Computed values

ZrW6B7 (space group P-1), closely spaced dopants / BEEF-vdW (remark: doubtful: it includes the strain energy of another functional's geometry) / pair binding energy (negative = bound) 0.101 eV
YIn7P8 (space group Fmmm), closely spaced dopants / HSE (remark: doubtful: it includes the strain energy of another functional's geometry) / pair binding energy (negative = bound) -0.087 eV
SnBGe10 (space group P1), closely spaced dopants / r2SCAN+rVV10 (remark: doubtful: it includes the strain energy of another functional's geometry) / pair binding energy (negative = bound) 0.192 eV
AlSn5Ge8Te14 (space group Cm), pair arrangement: intermediate / BEEF-vdW (remark: doubtful: it includes the strain energy of another functional's geometry) / pair binding energy (negative = bound) -0.151 eV